Calculated properties

Calculations on an O vacancy with 2 N in place of 2 O beside it near the interface of monoclinic HfO2(001) on amorphous SiO2 (0.7 Å into the monoclinic HfO2 from interface 1) with TASK (remark: one site in one model; involves a charge at which two N have bonded as N2 or its anion; the defect moves or rebonds away from this site; the same calculation in HSE06 missed its lab check) yield a +6/+5 transition energy with respect to the valence-band top of monoclinic HfO2 of 0.23 eV.